Simulation summary

perovskite YGaO3 by DFT-r2SCAN => high-frequency dielectric constant ε∞ 4.20, ionic dielectric constant 14.8, index of refraction 2.05, refractive index anisotropy (Δn) 0.031, reflectivity below the band gap 0.118, electronic dipole polarizability 6.76 Å³ per formula unit
WMo2Te4Se2 in P3m1 by DFT-HSE06 => high-frequency dielectric constant ε∞ 13.2, index of refraction 3.63, refractive index anisotropy (Δn) 1.571, reflectivity below the band gap 0.322, electronic dipole polarizability 42.4 Å³ per formula unit
LiMgAlH6 in P321, no. 150 by DFT-HSE06 => high-frequency dielectric constant ε∞ 3.77, index of refraction 1.94, refractive index anisotropy (Δn) 0.036, reflectivity below the band gap 0.102, electronic dipole polarizability 9.09 Å³ per formula unit
BaSO3 in Pm by DFT-r2SCAN => high-frequency dielectric constant ε∞ 2.94, ionic dielectric constant 5.54, index of refraction 1.71, refractive index anisotropy (Δn) 0.040, reflectivity below the band gap 0.069, electronic dipole polarizability 7.82 Å³ per formula unit
SrB4O6F2 in P-1, no. 2 by DFT-r2SCAN => high-frequency dielectric constant ε∞ 2.24, ionic dielectric constant 2.49, index of refraction 1.50, refractive index anisotropy (Δn) 0.125, reflectivity below the band gap 0.040, electronic dipole polarizability 11.1 Å³ per formula unit
La3Zn3Ge2SbO14 in P321 by DFT-r2SCAN (remark: has imaginary modes) => high-frequency dielectric constant ε∞ 3.73, index of refraction 1.93, refractive index anisotropy (Δn) 0.012, reflectivity below the band gap 0.101, electronic dipole polarizability 35.8 Å³ per formula unit, maximum polar-mode LO frequency ωLO 794 1/cm
Ca2(Se2O5)(SeO3) in P-1, no. 2 by DFT-r2SCAN => high-frequency dielectric constant ε∞ 3.20, ionic dielectric constant 5.14, index of refraction 1.79, refractive index anisotropy (Δn) 0.188, reflectivity below the band gap 0.080, electronic dipole polarizability 19.8 Å³ per formula unit
ScTiSbO6 in P-31c by DFT-r2SCAN => high-frequency dielectric constant ε∞ 4.77, ionic dielectric constant 22.8, index of refraction 2.18, refractive index anisotropy (Δn) 0.207, reflectivity below the band gap 0.138, electronic dipole polarizability 13.7 Å³ per formula unit
FeOF in Pmn21, no. 31 by DFT-HSE06 => high-frequency dielectric constant ε∞ 4.19, index of refraction 2.05, refractive index anisotropy (Δn) 0.300, reflectivity below the band gap 0.118, electronic dipole polarizability 4.08 Å³ per formula unit
Sm(HCO2)3 in R3m, no. 160 by DFT-r2SCAN => high-frequency dielectric constant ε∞ 2.95, ionic dielectric constant 3.95, index of refraction 1.72, refractive index anisotropy (Δn) 0.015, reflectivity below the band gap 0.070, electronic dipole polarizability 12.0 Å³ per formula unit
SnVF4 in C2/c, no. 15 by DFT-HSE06 => high-frequency dielectric constant ε∞ 2.98, index of refraction 1.73, refractive index anisotropy (Δn) 0.071, reflectivity below the band gap 0.071, electronic dipole polarizability 8.32 Å³ per formula unit
WMoS4 in P-3m1 by DFT-HSE06 => high-frequency dielectric constant ε∞ 10.8, index of refraction 3.28, refractive index anisotropy (Δn) 1.377, reflectivity below the band gap 0.284, electronic dipole polarizability 19.8 Å³ per formula unit